Simulation summary

At the r²SCAN with HSE06 band edges level, Ge replacing C in 4H-SiC (space group P6₃mc) (2b site, CN = 4 (Si), d_avg = 1.88 Å) (remark: a further charge may be stable) shows a most positive thermodynamically stable charge state of 1 e and a lowest stable net charge of 0.00 e.